First-principles data

With r2SCAN+rVV10, we obtain for ethanethiol adsorbed on a-Al2O3 with an OH site density of 7.2 sites/nm² (1.11 nm² supercell) (remark: one patch of a glass that a learned potential made; the slab has a lower form) a shortest distance from the molecule's S to the surface's Al of 2.55 Å and a Bader net charge of the adsorbate of 0.02 e.